crystal, symmetry, system, functional, remark, result, experiment
fcc lanthanum metal, -, (100) surface plane, r2SCAN, -, γ_surf 0.72 J m-2, -
GaNO2Zn2, Cmc21, (100) surface plane, r2SCAN, -, E_vac − E_CBM (semilocal DFT) 4.29 eV; ionisation potential from a semi-local functional 5.85 eV, -
Ca4IrO32V8Zr3, C2, -, r2SCAN, -, compression modulus 134 GPa, -
O32TiY15, Cm, -, r2SCAN, the magnetic order is undecided, maximum on-site magnetic moment 0.70 μB; μ_0M 0.02 T; energy advantage of parallel spin alignment over the best alternative arrangement 0.0 meV per magnetic atom, -
vanadium(IV) oxide(M1), -, (11-1) surface plane, r2SCAN+U, -, adsorption energy for H2O bound to a cationic metal or metalloid centre -0.84 eV; adsorption energy for CO bound to a cationic metal or metalloid centre -0.39 eV; adsorption energy difference (CO minus H2O) at a metal or metalloid cation site 0.46 eV, -
ordered In0.5GaAl0.5O3, P21/m, -, r2SCAN, -, magnetic moment per atom 0.00 μB/atom, -
Cs2H12N6Sn, P-3, -, r2SCAN+rVV10, -, ρ_calc 3.52 g/cm³; ΔE vs. competing phases -21 meV/atom; cohesive energy E_c 3.34 eV per atom, -
ytterbium, Fm-3m, NM calculation, r2SCAN, -, ρ_calc 8.18 g/cm³; cohesive energy E_c 2.02 eV per atom; electronic DOS g(E_F) 0.754 per eV per atom, "Yb (Fm-3m): density = 6965 kg/m³ (293 K), cohesive energy = 152.3 kJ/mol (enthalpy of atomisation)"
Pb3TiO6, C2/m, -, r2SCAN+rVV10, -, compression modulus 157 GPa, -
LaNaO3Pd, C2/m, -, r2SCAN, -, enthalpy of formation -2.15 eV per atom, -
Sr2LaBiO6, P21/c, -, HSE06, -, magnetic moment per atom 0.00 μB/atom, -
Co2LiNi5, Fmm2, -, r2SCAN, -, calculated E_g 0.00 eV, -
RbInTe2, I-42d, -, HSE06, -, calculated E_g 1.85 eV, -
Br4F2Rb2Ti, I4/mmm, -, HSE06+D3, -, calculated smallest valence-to-conduction band separation at the same k-point 2.76 eV; calculated electronic band gap E_g with SOC included 2.69 eV; ρ_calc 3.82 g/cm³; ΔE vs. competing phases 35 meV/atom, -
ClO4Y3, Cmcm, -, r2SCAN, -, compression modulus 111 GPa, -
Al31Ba16O64Sb, P1, -, r2SCAN, -, ρ_calc 4.15 g/cm³; ΔE vs. competing phases 10 meV/atom; cohesive energy E_c 6.21 eV per atom, -
Br4CaRb2, I4/mmm, -, r2SCAN+rVV10, -, shear modulus 8 GPa; Young modulus 21 GPa, -
AgAsCaO4, Pnma, -, r2SCAN, -, magnetic moment per atom 0.00 μB/atom, -
CuAl5S8, F-43m, P on S's site, "the study of a defect (r2SCAN, against HSE06's band edges, with one trapped carrier's self-interaction removed)", -, E_f(defect) at E_F = (E_V + E_C)/2 for the most favorable chemical potentials 0.82 eV, -
Ba2RhZn, P63/mmc, -, r2SCAN+rVV10, -, shear modulus 7 GPa; Young modulus 18 GPa, -
silver tetracyanoborate, P-43m, "element: N, hole: whole", "r2SCAN, with a whole hole", -, first-inflection energy of the nitrogen K absorption edge with a full 1s core hole 399.4 eV; position of the lowest-energy peak in the nitrogen K-edge X-ray absorption spectrum calculated with a full 1s core hole 399.8 eV; full-core-hole (FCH) N 1s photoabsorption cross section at the lowest-energy peak 7.596 Mb; N K-edge XANES main peak position with a full core hole 399.8 eV, -
AgLaOTe, P4/nmm, -, r2SCAN+rVV10, -, magnetic moment per atom 0.00 μB/atom, -
H2InRb, Cmcm, -, G0W0 with spin-orbit coupling, -, calculated E_g 2.00 eV, -
AcH2I, P-3m1, nitrogen incorporated on the hydrogen sublattice, "r2SCAN+rVV10, against HSE06's band edges", -, E_A − E_V 2.51 eV; depth ΔE of the deepest defect level from the closer of E_c and E_v 1.01 eV, -
Sr9Cu2Zn4O14, C2/m, -, r2SCAN, -, enthalpy of formation -2.38 eV per atom, -
In4MgSc3, P4/mmm, -, r2SCAN, -, ρ_calc 5.80 g/cm³; ΔE vs. competing phases 24 meV/atom; cohesive energy E_c 3.40 eV per atom; electronic DOS g(E_F) 0.36 per eV per atom, -
K2O3Pb2, I213, -, G0W0@r2SCAN, -, calculated E_g^QP (G₀W₀) 2.91 eV, -
CdPrRbTe3, Cmcm, "(010) surface plane, atoms: as cut", "HSE06, as a correction to r2SCAN+rVV10", 4f levels left out, ionisation energy calculated with HSE06 3.15 eV; depth of the HSE06 conduction band minimum below the vacuum level 1.05 eV, -
CaBe2N2, I4/mcm, "neutral Be vacancy, Be-rich", r2SCAN, -, formation energy 5.31 eV, -
As4O15Ta2, P21, (100) surface plane, r2SCAN, -, γ_surf 0.71 J m-2, -
CoSn8, P-62m, -, r2SCAN+rVV10, -, cell volume per atom 24.7 Å^3/atom, -
ordered CdSn0.5Ge0.5P2, I-4, -, r2SCANh, -, enthalpy of formation -0.18 eV per atom, -